Crystal	Space group	Case	Theory	Remark	Result
Mg10GeBi	C2	-	GGA-PBEsol	-	density of states within about 0.4 eV of the Fermi level 0.442 states/eV per atom
ZnCdPbO3	P4mm	at 3 GPa	r²SCAN	-	density of states within about 0.4 eV of the Fermi level 0.044 states/eV per atom
Hf3Zr5N8	P-6m2	+0.75% uniaxial strain along [0001]	LDA	-	density of states within about 0.4 eV of the Fermi level 0.259 states/eV per atom; energy relative to the unstrained cell 0.924 meV/atom; uniaxial stress, positive in tension 3.812 GPa
Co3Ni2Si10	R-3m	-1% [1-100] uniaxial strain	r²SCAN	-	density of states within about 0.4 eV of the Fermi level 0.209 states/eV per atom; energy relative to the unstrained cell 0.849 meV/atom; uniaxial stress, positive in tension -2.267 GPa
AuAg2Cu2In7	P2	6 GPa	r²SCAN	-	density of states within about 0.4 eV of the Fermi level 0.331 states/eV per atom
Mo8N5	P-4m2	-	AM05	-	density of states within about 0.4 eV of the Fermi level 0.608 states/eV per atom
HfTa3O8	Pmmm	-4.5% uniaxial strain along [010]	GGA-PBE	-	density of states within about 0.4 eV of the Fermi level 0.441 states/eV per atom
Ge3Bi2Te6	R3m	under biaxial strain of +0.8% in the (0001) plane	rev-vdW-DF2	-	density of states within about 0.4 eV of the Fermi level 0.191 states/eV per atom; energy relative to the unstrained cell 0.732 meV/atom; mean in-plane stress, positive in tension 0.529 GPa
In4Ga2As3Sb3	Amm2	-	r2SCAN+D3(BJ)	-	density of states within about 0.4 eV of the Fermi level 0.272 states/eV per atom
MgMn6Sn6	P6/mmm	no spin	r²SCAN	doubtful	density of states within about 0.4 eV of the Fermi level 1.448 states/eV per atom
GeCO4	P4/nbm	-	LDA	doubtful	density of states within about 0.4 eV of the Fermi level 0.464 states/eV per atom
GeCo	Pm-3m	spin-unpolarized	GGA-PBE	doubtful	density of states within about 0.4 eV of the Fermi level 1.044 states/eV per atom